Computed values

We ran r²SCAN on r²SCAN+rVV10 geometries on a surface Al atom (bonded to 3 O and Cl; 2.1 Å below the surface's top heavy atom; one of 7 alike) of chlorinated α-Al2O3(0001), with 5.1 terminal Cl and 5.1 bridging OH per nm² and found that its Bader charge of Al (ground state) is 2.46 e and its Bader charge of Al (with the core hole, counting its charge) is 2.87 e.